Simulation summary

gas-phase ligand exchange between MoO2I2 and BH3 to form MoH(O)2I and BH2I by PW6B95-D3(BJ) on a saddle from the learned potential OrbMol-v2 (remark: not checked against measurements; DFT didn't confirm this saddle) => TS electronic energy relative to the isolated reactants (singlet surface, step 2 of 2) -26.9 kJ mol⁻¹
the gas-phase ligand exchange In(CH3)3 + Zn(C2H5)2 → In(C2H5)(CH3)2 + Zn(C2H5)(CH3) by r²SCAN-D4 on a saddle from the learned potential OrbMol-v2 (remark: not checked against measurements; DFT didn't confirm this saddle) => electronic energy of the singlet transition state relative to the separated reactants -27.1 kJ mol⁻¹